Calculated properties

Ti-doped 3C-SiC (F-43m) with 3.12% of the C sites substituted (1.5×10²¹ cm⁻³), periodic array of neutral dopants, at the undoped r2SCAN lattice, a competing form, site symmetry -43m by DFT (r2SCAN) (remark: not checked against measurements) → energy relative to the preferred configuration with 3m site symmetry 2.85 eV, average first-shell distance around titanium 2.296 Å, Ti offset from the regular lattice position 0.00 Å